Computed values

At the GGA-PBE level, GaAl2BN4 (#39) shows a unit-cell parameter a of 6.025 Å, a cell parameter along the b axis of 6.028 Å, a c of 8.433 Å, a mass density of 4.132 g/cm³, a ⟨d_NN⟩ of 1.735 Å and an average distance between Al and its 4 nearest neighbours of 1.906 Å.
At the HSE level, a Pb_{In} center in KInTe2 (#140) (1 out of 8) (remark: doubtful) shows a cell spin magnetic moment of 1 Bohr magnetons.